Simulation summary

crystal & space group & case & functional & remark & result \\
\hline
rhombohedral In$_{2}$NAs & R3m & ε$_{biax}$ = -3% in the (0001) plane & LDA & - & theoretical VBM–CBM gap 0.0 eV \\
PbSe & F-43m & - & LDA & doubtful: it includes the strain energy of another functional's geometry & energy relative to the rock-salt phase 304.5 meV atom⁻¹ \\
orthorhombic FeB$_{4}$ & - & - & PBEsol & - & N(E) within ~0.2 eV of E$_{F}$ 0.331 states/eV per atom \\
Cu2ZrN2 & P-3m1 & - & PBEsol & - & density ρ 7.600 g/cm3; avg. NN distance r$_{NN}$ 2.115 angstrom; length of lattice vector a 3.292 angstrom; unit-cell edge length c 5.735 angstrom; average of the 7 shortest interatomic distances from the N site 2.210 angstrom \\